Computed values

ScTi2B6 [P6/mmm] by r2SCAN meta-GGA => mean Bader charge on scandium atoms 1.56 e, mean Bader charge on titanium atoms 1.54 e, mean Bader charge on boron atoms -0.77 e
ordered SrPd2Sn1.5Si0.5 [P-4m2] by r2SCAN meta-GGA => mean Bader charge on strontium atoms 1.42 e, mean Bader charge on palladium atoms -0.87 e, mean Bader charge on tin atoms 0.21 e, mean Bader charge on silicon atoms -0.01 e
ScZr3Mo8 [R3m] by r2SCAN meta-GGA => mean Bader charge on scandium atoms 1.53 e, mean Bader charge on zirconium atoms 1.40 e, mean Bader charge on molybdenum atoms -0.72 e
CoSb2O4 [P42/m] by r2SCAN+U => mean Bader charge on cobalt atoms 1.42 e, mean Bader charge on antimony atoms 1.89 e, mean Bader charge on oxygen atoms -1.30 e
K2TlBSe3 [P21/m] by r2SCAN+rVV10 => mean Bader charge on potassium atoms 0.81 e, mean Bader charge on thallium atoms 0.47 e, mean Bader charge on boron atoms 0.86 e, mean Bader charge on selenium atoms -0.99 e
Ca3Zn9Ge2 [Immm] by r2SCAN meta-GGA => mean Bader charge on calcium atoms 1.36 e, mean Bader charge on zinc atoms -0.29 e, mean Bader charge on germanium atoms -0.74 e
TiNi15Ge4 [P4/mmm] by r2SCAN meta-GGA => mean Bader charge on titanium atoms 1.46 e, mean Bader charge on nickel atoms -0.15 e, mean Bader charge on germanium atoms 0.21 e
Fr2NaHgF6 [Fm-3m] by r2SCAN meta-GGA => mean Bader charge on francium atoms 0.94 e, mean Bader charge on sodium atoms 0.91 e, mean Bader charge on mercury atoms 1.52 e, mean Bader charge on fluorine atoms -0.72 e
Sr5Co2F16 [Ccce] by r2SCAN+U => mean Bader charge on strontium atoms 1.74 e, mean Bader charge on cobalt atoms 2.00 e, mean Bader charge on fluorine atoms -0.79 e
CsLaTeCl2 [Cmcm] by r2SCAN+rVV10 => mean Bader charge on cesium atoms 0.86 e, mean Bader charge on lanthanum atoms 1.91 e, mean Bader charge on tellurium atoms -1.21 e, mean Bader charge on chlorine atoms -0.78 e
LiPbBrCl2 [Cmcm] by r2SCAN+rVV10 => mean Bader charge on lithium atoms 0.92 e, mean Bader charge on lead atoms 1.31 e, mean Bader charge on bromine atoms -0.76 e, mean Bader charge on chlorine atoms -0.73 e
C5H4Cl2Cu3N3 [P21/m] by r2SCAN+rVV10 => mean Bader charge on copper atoms 0.67 e, mean Bader charge on carbon atoms 0.56 e, mean Bader charge on nitrogen atoms -1.34 e, mean Bader charge on hydrogen atoms 0.13 e, mean Bader charge on chlorine atoms -0.65 e
Sr2PaVS6 [P21/c] by r2SCAN meta-GGA => mean Bader charge on strontium atoms 1.57 e, mean Bader charge on protactinium atoms 2.31 e, mean Bader charge on vanadium atoms 1.58 e, mean Bader charge on sulfur atoms -1.17 e
LuPdGa [Pnma] by r2SCAN meta-GGA => mean Bader charge on lutetium atoms 1.65 e, mean Bader charge on palladium atoms -1.40 e, mean Bader charge on gallium atoms -0.25 e
C18H12O14Y2 [P-1] by r2SCAN+rVV10 => mean Bader charge on yttrium atoms 2.35 e, mean Bader charge on hydrogen atoms 0.27 e, mean Bader charge on carbon atoms 0.56 e, mean Bader charge on oxygen atoms -1.29 e
ZnTi(BO3)2 [P21/c] by r2SCAN meta-GGA => mean Bader charge on zinc atoms 1.44 e, mean Bader charge on titanium atoms 2.42 e, mean Bader charge on boron atoms 2.43 e, mean Bader charge on oxygen atoms -1.45 e